Calculated properties

PBEsol predicts that BeTe [F-43m] (+2.25% shear strain between [110] and [001]) has a lowest optical-branch frequency at the BZ center (negative for an imaginary mode) of 463.7 1/cm, a mean clamped-ion dielectric constant of 7.540 and a directionally averaged long-wavelength refractive index of 2.746. In the lab, unstrained BeTe (F-43m) shows a refractive index of 2.65 (at 589 nm). In the lab, unstrained BeTe (zinc blende, F-43m) shows an electronic permittivity of 7 (298 K, infrared reflection).
MACE-MPA-0 (machine-learned potential) predicts that ordered CdSiP0.5Sb1.5 [C2] has a lowest optical-branch frequency at the BZ center (negative for an imaginary mode) of 35.99 1/cm.
r2SCAN+D3(BJ) gives SbSeCl [R3m] a lowest optical-branch frequency at the BZ center (negative for an imaginary mode) of 88.71 1/cm.
r2SCAN gives Ga3Ni4Mn [R-3m] a lowest optical-branch frequency at the BZ center (negative for an imaginary mode) of 81.25 1/cm.
r2SCAN gives FeReB2 [Amm2] (on the lattice of MnFeB2) a lowest optical-branch frequency at the BZ center (negative for an imaginary mode) of 204.1 1/cm.
r2SCAN gives Sn2NiRuNb2 [I-42d] a lowest optical-branch frequency at the BZ center (negative for an imaginary mode) of 93.78 1/cm.
r2SCAN predicts that WIn6O12 [R-3] (-3% biaxial strain in the (0001) plane) has a lowest optical-branch frequency at the BZ center (negative for an imaginary mode) of 98.10 1/cm, a mean clamped-ion dielectric constant of 4.761, a directionally averaged long-wavelength refractive index of 2.182 and a Δn (ne − no) of -0.068.
LDA predicts that BaAg2 [P6/mmm] has a lowest optical-branch frequency at the BZ center (negative for an imaginary mode) of 70.77 1/cm.
r2SCAN predicts that rock-salt strontium oxide [Fm-3m] (+2.4% biaxial strain in the (110) plane) has a lowest optical-branch frequency at the BZ center (negative for an imaginary mode) of 165.5 1/cm.
r2SCAN predicts that RuLaRa2O6 [Fm-3m] (remark: not the ground state) has a lowest optical-branch frequency at the BZ center (negative for an imaginary mode) of 60.17 1/cm.
PBEsol gives AlNiMoNb [F-43m] a lowest optical-branch frequency at the BZ center (negative for an imaginary mode) of 175.8 1/cm.
vdW-DF2 gives AlRu2P [P4/mmm] a lowest optical-branch frequency at the BZ center (negative for an imaginary mode) of 89.45 1/cm.
rVV10 gives TiPt2Se5Te [Cm] (at 1.5 GPa) a lowest optical-branch frequency at the BZ center (negative for an imaginary mode) of 41.80 1/cm.
r2SCAN gives CdPdCaBa [R3m] a lowest optical-branch frequency at the BZ center (negative for an imaginary mode) of 60.29 1/cm.
SevenNet-l3i5 (machine-learned potential) predicts that VTa5 [Cmmm] (+0.75% biaxial strain in the (010) plane) has a lowest optical-branch frequency at the BZ center (negative for an imaginary mode) of 69.06 1/cm.
Stillinger-Weber (force field) predicts that Hg3SSe2 [P31m] has a lowest optical-branch frequency at the BZ center (negative for an imaginary mode) of 48.25 1/cm.
r2SCAN predicts that ordered CuAl0.5Ga1.5O4 [R-3m] has a lowest optical-branch frequency at the BZ center (negative for an imaginary mode) of 136.6 1/cm.
r2SCAN gives La3As2S [Immm] a lowest optical-branch frequency at the BZ center (negative for an imaginary mode) of 94.90 1/cm.
LDA predicts that Ga2Zn2Y [I4/mmm] has a lowest optical-branch frequency at the BZ center (negative for an imaginary mode) of 80.28 1/cm.
SevenNet-l3i5+D3(BJ) (machine-learned potential) gives AlNbO4 [Cmmm] a lowest optical-branch frequency at the BZ center (negative for an imaginary mode) of -68.54 1/cm.
PBEsol predicts that ScCdAsS [R3m] has a lowest optical-branch frequency at the BZ center (negative for an imaginary mode) of 36.20 1/cm, a mean clamped-ion dielectric constant of 7.708 and a directionally averaged long-wavelength refractive index of 2.776.
vdW-DF-cx gives tin diselenide [R-3m] (at 1.5 GPa) a lowest optical-branch frequency at the BZ center (negative for an imaginary mode) of 107.3 1/cm.
SevenNet-l3i5 (machine-learned potential) gives CdScNaF6 [P3] a lowest optical-branch frequency at the BZ center (negative for an imaginary mode) of 46.52 1/cm.
r2SCAN predicts that dolomite-type BaB2SnO6 (-1.5% biaxial strain in the (0001) plane) has a lowest optical-branch frequency at the BZ center (negative for an imaginary mode) of 92.46 1/cm, a mean clamped-ion dielectric constant of 3.038, a directionally averaged long-wavelength refractive index of 1.743 and a Δn (ne − no) of -0.084.
r2SCAN predicts that ordered Mg0.25Cd0.75S [R3m] (-4.5% biaxial strain in the (10-10) plane) has a lowest optical-branch frequency at the BZ center (negative for an imaginary mode) of 28.13 1/cm.
GFN1-xTB (tight binding) predicts that AlP3 [R-3m] has a lowest optical-branch frequency at the BZ center (negative for an imaginary mode) of 136.8 1/cm.
PBEsol predicts that dihafnium nitride [P-3m1] has a lowest optical-branch frequency at the BZ center (negative for an imaginary mode) of 114.2 1/cm.
r2SCAN predicts that Ga4BSb5 [I-4] has a lowest optical-branch frequency at the BZ center (negative for an imaginary mode) of 75.52 1/cm, a direction-averaged lattice contribution to the thermal conductivity at 300 K of 23.45 W m-1 K-1, a phonon thermal conductivity perpendicular to the c-axis at 300 K of 22.88 W m-1 K-1, a lattice contribution to the c-axis thermal conductivity at 300 K of 24.57 W m-1 K-1 and a κl,avg (300 K, no isotope scattering) of 23.82 W m-1 K-1.
r2SCAN gives InZn2Ca [P4/mmm] a lowest optical-branch frequency at the BZ center (negative for an imaginary mode) of 42.43 1/cm.
LDA gives CaNaP [F-43m] a lowest optical-branch frequency at the BZ center (negative for an imaginary mode) of 206.0 1/cm.
SevenNet-l3i5 (machine-learned potential) predicts that CaNi4O8 [R-3m] (+1.5% biaxial strain in the (0001) plane) has a lowest optical-branch frequency at the BZ center (negative for an imaginary mode) of 119.4 1/cm.
SevenNet-l3i5 (machine-learned potential) gives LiSi2Sb3 [Imm2] a lowest optical-branch frequency at the BZ center (negative for an imaginary mode) of 43.42 1/cm.